When an F atom (in F5Mo; bonded to Mo; F-Mo 1.85 Å) of reacted MoF6 (split into F5Mo (on O and Sn) and F (on Sn)) on bare (110)-oriented surface of rutile-structured SnO2 (adsorbate coverage of 0.78 per nm²) is calculated with PBEsol ΔSCF on r²SCAN+rVV10 geometries (remark: its lab check passed, but had no case like this; other products may be lower; less sure, as electrons probably drifted into a level that the hole pulls down), the F 1s BE (vs. E_vac of the adsorbate-free surface, one-point calibration to experiment) is 691.04 eV. We ran r²SCAN+rVV10//rev-vdW-DF2 on the reaction 3 HfBr4(g) + 9/2 (CH3)2NNH2(g) → Hf3N4(s) + 9/2 CH3NCH2(g) + 12 HBr(g) + 1/2 NH3(g) (remark: this method missed its lab check, putting depositions too far uphill) and found that its ZPE-uncorrected reaction energy (electronic energies only) is 7.23 eV, its ΔG_rxn (200 °C, each gas at 1 bar) is -0.60 eV, its ΔG_rxn (300 °C, each gas at 1 bar) is -1.86 eV and its ΔG_rxn (400 °C, each gas at 1 bar) is -3.13 eV. We ran r²SCAN on HSE06 geometries on a complex of C incorporated on the N sublattice and a vacancy on the N sublattice in hexagonal boron nitride (at the measured lattice, charge +1, spin 1/2, about Cs symmetry, nucleus: N with 3 B at 1.41 to 1.47 Å, 2.48 Å from the atom with the most spin) and found that its quadrupolar coupling constant CQ for nitrogen-14 is -0.80 MHz and its atomic spin population (Voronoi partitioning) is 0.048 electrons. We ran r²SCAN ΔSCF on HSE06 geometries on a Si atom (bonded to 1 O at 1.65 Å and 3 Si at 2.33 to 2.38 Å; bonded to the added O; 0.8 Å into the Si from the interface) at interstitial O (charge 0; 0.7 Å into the Si from the interface) in a stack of SiO2 on (110)-oriented Si (remark: atoms' shifts narrowly missed their lab check; one small model of the interface; the frozen core made Si's shifts 12% too large in test molecules) and found that its Si 2p BE shift vs. the same atom without the defect is 0.77 eV. When an O atom (bonded to 3 Ga; 3.72 Å from the defect) at interstitial H (charge +1; as a hydroxyl; nearest metals Ga at 2.4 Å, Ga at 2.7 Å, Ga at 3.1 Å, Ga at 3.3 Å and Ga at 3.3 Å) in am-Ga2O3 is calculated with HSE06 on r²SCAN geometries (remark: such values missed their lab check; a learned potential made the glass), the ¹⁷O NMR quadrupolar coupling parameter C_Q is 5.58 MHz. When Sb_3/ZnO(10-10) (wurtzite, bare surface) (unreacted with the surface) is calculated with DFT (PBEsol) (remark: the same calculation in r2SCAN+rVV10 missed its lab check), the heaped or upright minus flat-lying energy difference is 0.96 eV. When an adsorbed H atom on Rh(211) in the presence of preadsorbed ethylcyclopentadienyl (1.7 nm⁻²) (supercell area of 1.78 nm²) is calculated with rev-vdW-DF2, the net charge of the adsorbed species by Bader analysis is -0.16 e, the work function shift upon adsorption is -0.01 eV and the upper end of the adsorbate's harmonic vibrational spectrum is 1293 cm⁻¹. We ran optB88-vdW on rev-vdW-DF2 geometries on an ordered monolayer of the sulfonic acid C6H6O3S (R-SO3H → RSO3* + H*, R = phenyl, H* on a surface anion) on bare tetragonal SrTiO3(001), TiO2-ended (2.2 molecules per nm², 2 per cell) (remark: not checked against measurements) and found that its reaction energy per molecule relative to the uncoated surface and gas-phase molecules (negative = favorable) is -3.19 eV. When a complex of Al incorporated on the Hf sublattice and Ta incorporated on the Hf sublattice in monoclinic hafnium dioxide (space group P2_1/c) (charge -1, spin 1/2, about C1 symmetry, nucleus: O with 1 Ta at 2.02 Å and 2 Hf at 2.09 to 2.12 Å, 2.02 Å from the atom with the most spin) is calculated with DD-PBE0 on HSE06 geometries, the isotropic part of the ¹⁷O hyperfine tensor is 3.68 MHz, the ¹⁷O anisotropic hfi parameter (A∥ − a)/2 is -2.97 MHz, the ¹⁷O NQCC is -1.46 MHz and the atomic spin population (Voronoi partitioning) is 0.028 electrons. When a complex of Sc incorporated on the Hf sublattice and a vacancy on the O sublattice in ordered Hf0.5Zr0.5O2 (space group Pc) (on the O sublattice with 2 Hf and 2 Zr neighbours, average bond length 2.19 Å, total magnetization 1 μB for q = -2 and 0 μB for q = -3, in a metastable structure at q = -3) is calculated with DD-r²SCAN + one-dimensional multiphonon theory with HSE06 coupling (remark: the pair isn't bound at some charges; such values missed their lab check badly, and real capture can be far faster), the direct multiphonon electron capture cross-section at 300 K, charge state -2 is 1.4e-18 cm². When O vacancy in amorphous In–Y–O with a cation ratio In:Y of 5:1 (average over sites) is calculated with HSE06 (relaxed in HSE06) + transition-state theory with r²SCAN prefactors (remark: a learned potential made the glass; not checked against measurements), the log₁₀ Γv (Γv in s⁻¹), minimum-barrier vacancy hop, charge +2, T = 100 °C is 4.1, the log₁₀ Γv (Γv in s⁻¹), minimum-barrier vacancy hop, charge +2, T = 250 °C is 6.6 and the log₁₀ Γv (Γv in s⁻¹), minimum-barrier vacancy hop, charge +2, T = 400 °C is 8.0. We ran r²SCAN ΔSCF on r²SCAN+rVV10 geometries on a surface Si atom (bonded to H and 2 Si, and to F of the adsorbate; 1.6 Å below the adsorbate-free surface's top heavy atom) beside reacted XeF2 (split into Xe (with no bond to the surface) and 2 × F (on Si)) on NH2/H-terminated Si(100)-(2×1) (one of each per dimer, all NH2 on the same side of the dimer row) (adsorbate coverage of 0.85 per nm²) (remark: its lab check passed, but had no case like this; other products may be lower) and found that its Si 2p3/2 BE (vs. E_vac of the adsorbate-free surface, one-point calibration to experiment) is 104.69 eV, its XPS chemical shift of Si 2p3/2 from the substrate component is 1.44 eV, its Si 2p3/2 initial-state shift vs. the substrate line is 0.81 eV and its relaxation contribution to the Si 2p3/2 chemical shift with respect to the substrate peak is 0.63 eV. We ran rev-vdW-DF2 on the reaction Ir(CH2CHCHCH2)(Cp)* → Ir(cyclo[CCHCHCHCH])(CH2CHCHCH2)* + H* on Ir(111) precovered with 7.4 O per nm² (supercell area of 1.61 nm²) (remark: this method missed its lab check on clean surfaces' barriers) and found that its intrinsic activation energy of the surface step, from the adsorbed reactant is 0.43 eV and its difference in gas-referenced transition-state energy between the covered and clean surfaces (covered − clean) is -0.10 eV. We ran r²SCAN on HSE06 geometries on a complex of F incorporated on the O sublattice and Si incorporated on the La sublattice in hexagonal lanthanum(III) oxide (space group P-3m1) (charge +1, spin 1/2, on the O site with 6 La at a mean 2.73 Å, about C1 symmetry, nucleus: La with 7 O at 2.33 to 2.77 Å, 6.69 Å from the atom with the most spin) (remark: this charge is never the stable one; the cell is far too small for this state) and found that its atomic spin population (Voronoi partitioning) is 0.007 electrons. When Ag migration by the vacancy mechanism in NbC (space group Fm-3m) (on Nb's site, paired with a vacancy of Nb) is calculated with DFT (r2SCAN) (remark: not checked against measurements; the host rearranges differently round the pair and the lone vacancy), the binding energy of the solute–vacancy pair (positive values mean binding) is 0.03 eV. When an In atom (bonded to 5 O; 3.18 Å from the defect) at two interstitial H from a split H2 (charge 0; as one H on metal and a hydroxyl; the metals nearest to either H are In at 1.7 Å, Zn at 2.5 Å, Ga at 2.6 Å, In at 2.6 Å and Ga at 3.0 Å) in amorphous In-Ga-Zn-O (In:Ga:Zn = 2:1:1) is calculated with DFT (r2SCAN) (remark: not checked against measurements; a learned potential made the glass; the structure isn't a minimum in HSE06; with the core hole its sign may differ), the initial-state In 1s core-level binding energy shift relative to the In average in the defect-free film is 0.18 eV and the initial-state In 1s core-level binding energy shift relative to the same atom in the defect-free structure is -0.06 eV. We ran optB88-vdW//rev-vdW-DF2 on CO adsorbed on Al-terminated Ni2Al3(10-11) (remark: the same calculation in rev-vdW-DF2 missed its lab check) and found that its adsorption energy ΔE_ads (exothermic negative) is -1.44 eV and its ΔEf (vs. CH4(g), H2O(g), H2(g)) is 1.19 eV. When a Ga atom (with a share of the trapped electrons; neighbours O at 1.82, 1.88 and 1.94 Å; nearest metal Ga at 2.48 Å; 1.45 Å from the defect) at an O vacancy (charge 0; the missing O was bonded to 3 Ga; nearest metals Ga at 1.5 Å, Ga at 1.5 Å, Ga at 3.4 Å, Ga at 3.7 Å and Ga at 3.7 Å) in a-In-Ga-O (cation ratio In:Ga = 1:5) is calculated with r²SCAN ΔSCF (remark: not checked against measurements; a learned potential made the glass; includes a lasting rearrangement of the glass), the Ga 2p core-level binding energy shift relative to the Ga average in the defect-free film is -0.90 eV. When a shorted capacitor of polar (Pca21) Hf0.5Zr0.5O2 (001) between Ta-ended TaN(111) electrodes (8 cation planes thick, ordered alloy, rock-salt TaN strained to fit the film, abrupt single-domain model, polarization counted from cubic fluorite, with 1 O added for each outermost cation at its top interface, at the top electrode) is calculated with r²SCAN+rVV10 (remark: this method missed its lab check; an electrode reconstructed; includes any change in the interface's bonding), the change in electron Schottky barrier height on polarization reversal (P away from minus toward the electrode) is 0.19 eV and the effective screening length λ_eff is 0.014 angstrom. When mode I cleavage on (211) in BeCu (space group Pm-3m) (separated between two adjacent mixed Cu–Be layers, originally 1.09 Å apart) is calculated with DFT (r2SCAN), the surface broken bond density Db is 91.5 per nm² and the constrained (uniaxial-strain) modulus M normal to the plane is 309 GPa. We ran LAK on r²SCAN geometries on an O atom (bonded to 2 In and 2 Zn; 3.96 Å from the defect) at interstitial H (charge -1; as H on metal; nearest metals In at 1.9 Å, In at 2.1 Å, Zn at 2.7 Å, Zn at 2.9 Å and In at 3.1 Å) in amorphous In-Ga-Zn-O (In:Ga:Zn = 5:1:6) (remark: such values missed their lab check; a learned potential made the glass; usually not the lowest form at this charge) and found that its ¹⁷O NMR quadrupolar coupling parameter C_Q is 2.90 MHz. When a neutral N atom on Si's site in H/3C-SiC(001)-2×1 (1.52 nm² supercell) is calculated with rev-vdW-DF2//r²SCAN+rVV10 (remark: r2SCAN+rVV10 missed its lab check; the dopant has lost some of that site's bonds), the segregation energy, layer 9 → top layer, referenced to ½ H2 for the H released from that site, negative if favourable is -3.63 eV. We ran hybrid DFT (HSE06) on a complex of Y incorporated on the Zr sublattice and a vacancy on the O sublattice in monoclinic zirconium oxide (charge 0, spin 1/2, on the O site with 3 Zr at a mean 2.09 Å, about C1 symmetry, nucleus: Zr with 6 O at 2.04 to 2.26 Å, with the most spin) (remark: not checked against measurements) and found that its quadrupole interaction constant eQV_zz/h for zirconium-91 is -50.0 MHz and its quadrupolar asymmetry parameter ηQ is 0.50. When H substituting for one Mo atom 0.7 Å beneath the stepped Mo(321) surface (H at the vacancy edge, cost of creating the vacancy included) is calculated with rev-vdW-DF2 (remark: this method missed its lab check on pure metals; metastable, as the impurity lies lower away from the site), the H-for-Mo substitution energy vs. ½ H2(g) and bulk Mo is 0.82 eV and the segregation energy ΔE_seg referenced to a like site 4.0 Å beneath the surface (negative values favour this site) is -1.70 eV. When C at an interstitial site near the interface between (0001)-oriented 4H-SiC and its Al2O3 overlayer (1.0 Å into the amorphous Al2O3 from interface 1, the Si face, (0001), of 4H-SiC against Al2O3, bonded to 1 O + 1 Si at charge +2, bonded to 1 Al + 1 H + 1 O + 1 Si at charge -2) is calculated with DFT (r2SCAN) (remark: one site in one model; the glass itself may hold the carrier; includes a wider rearrangement of the stack; the defect moves or rebonds away from this site; not converged with the cell's size; the same calculation in HSE06 missed its lab check), the E(-1/-2) − EV in terms of the 4H-SiC valence band edge is 2.23 eV. We ran DFT (r2SCAN) on GaP (space group F-43m) doped with Be to 1.5×10²¹ cm⁻³ (6.25% substitution of Ga) (without spin-orbit coupling, periodic arrangement of neutral dopant atoms, undoped bulk r2SCAN cell dimensions) (remark: not checked against measurements) and found that its conduction band energy at the L point with respect to the CBM in the pristine host is 0.186 eV, its dopant-induced change in the L-valley offset from the conduction band edge is -0.002 eV, its energy of the zone-centre electron valley measured from the conduction-band edge, without doping is 0.485 eV and its change from undoped to doped in the band-edge-referenced energy of the conduction valley at k = 0 is 0.010 eV. When Zn/Hf co-substituted AlN in the layered hexagonal phase, kept flat, with cation-site fractions of 16.7% and 16.7%, respectively (-2% biaxial strain relative to the wurtzite phase's (0001) plane, one Al32Zn8Hf8N48 SQS cell) is calculated with DFT (PBEsol) (remark: not checked against measurements), the total energy difference with respect to the wurtzite-phase film is 420.5 meV per formula unit. We ran harmonic transition-state theory on optB88-vdW//rev-vdW-DF2 on bond scission in NbF5* yielding NbF4* + F* on Si-terminated NbSi2(10-12) after adsorption of an additional 13.7 Si atoms nm⁻² (supercell area of 1.53 nm²) (remark: the same calculation in rev-vdW-DF2 missed its lab check on clean surfaces' barriers; the layer has a lower arrangement that the search missed; may be too fast, as any rise to the separated fragments isn't counted) and found that its log10 of the reaction probability per gas-surface collision at 300 °C is 0.0. We ran LAK on r²SCAN geometries on an O atom (bonded to 2 In and 1 Ga; to 1 In, 1 Ga and 1 Zn without the defect; 2.54 Å from the defect) at interstitial H (charge -1; as H on metal; nearest metals Ga at 1.6 Å, In at 2.1 Å, Zn at 2.9 Å, Zn at 3.4 Å and Zn at 3.4 Å) in amorphous In-Ga-Zn-O (In:Ga:Zn = 1:2:1) (remark: such values missed their lab check; a learned potential made the glass; usually not the lowest form at this charge; includes a lasting rearrangement of the glass) and found that its ¹⁷O NMR quadrupolar coupling parameter C_Q is 5.10 MHz. We ran TASK on Zn_In with added H near the a-HfO2/a-In2O3 interface (d_int = 3.1 Å (in a-In2O3, from interface #1)) (remark: one site in one model; shallow levels aren't counted; its depth differs with its charge) and found that its preferred charge state for a Fermi level at the valence band top of amorphous In2O3 is 2 e and its equilibrium defect charge in the n-type limit, EF = EC of amorphous In2O3 is 0.00 e. When the gas-phase insertion pathway from SiCl(CH3)3 + SiHCl to CH3SiHClSiCl(CH3)CH3 is calculated with r²SCAN-D4//ωB97X-D3(BJ), the enthalpy of reaction at 298 K is -202.7 kJ mol⁻¹. We ran PBEsol on r²SCAN geometries on Rh dissolved in ruthenium monoaluminide (space group Pm-3m) (chemical potentials bounded by the elemental phases or spontaneous vacancy formation, competing compounds not considered) (remark: the same calculation in r2SCAN missed its lab check) and found that its equilibrium Ea for Ru-vacancy-assisted diffusion from the ground-state site, Ru-rich is 4.08 eV and its activation energy for Ru-vacancy-mediated diffusion at equilibrium under Al-rich conditions, referenced to the most stable site is 2.83 eV.